First-principles data

formula & symmetry & case & theory & bulk modulus [GPa] \\
\hline
ScAgSn & F-43m & - & DFT-r2SCAN & 67 \\
BaLaTa2N5 & P4/mmm & - & DFT-r2SCAN & 187 \\
NaBC5 & Imm2 & - & DFT-r2SCAN & 123 \\
YMgCu & P-62m & - & DFT-r2SCAN & 63 \\
V4Ru3Ge & Im-3m & - & DFT-r2SCAN & 215 \\
SrPd & Cmcm & - & DFT-r2SCAN & 43 \\
GdGaAl & Imm2 & - & DFT-r2SCAN & 78 \\
ErIr4B4 & P2/c & - & DFT-PBE & 236 \\
LuPdIn & P-62m & - & DFT-r2SCAN & 101 \\
LiAl2Br6Cl & P21 & - & r2SCAN+rVV10 & 10 \\
CuGaGeS4 & I-4 & - & DFT-r2SCAN & 53 \\
LuNiPb & P-62m & - & DFT-r2SCAN & 98 \\
Zr3Si2B4 & Immm & - & DFT-PBE & 180 \\
Hf2Co & Fddd & NSP calculation & DFT-PBE & 131 \\
BaYCuS3 & Cmcm & - & r2SCAN+rVV10 & 62 \\
AgMnVO4 & Pc & - & DFT-r2SCAN & 53 \\
ReMnAl2 & P4mm & - & DFT-r2SCAN & 153 \\
orthorhombic PrFeO3 & - & - & r2SCAN+U & 180 \\
EuOs4B4 & P42/nmc & - & DFT-PBE & 256 \\
marcasite-type MnSb2 & - & - & DFT-r2SCAN & 54 \\
TiSiS & P4/nmm & - & DFT-r2SCAN & 137 \\
SrZnB4 & Cmmm & - & r2SCAN+rVV10 & 136 \\
CuPdO2 & Pmna & - & DFT-r2SCAN & 174 \\
Al2MoO6 & P42/mnm & - & DFT-r2SCAN & 234 \\
Gd2LuPt2 & P4/mbm & - & DFT-r2SCAN & 95 \\
BaPb3-type YAl3 & - & - & DFT-r2SCAN & 77 \\
MoH2 & P63mc & - & DFT-r2SCAN & 208 \\
LiMgAlF6 & P2 & - & DFT-r2SCAN & 99 \\
CaSc2GaC & P4/mmm & - & DFT-r2SCAN & 81 \\
Ti4Sb3 & I-43d & - & DFT-PBE & 104 \\
Tl4Ca3O9 & C2/m & - & DFT-r2SCAN & 122 \\
CsHgAs & P63/mmc & - & r2SCAN+rVV10 & 30 \\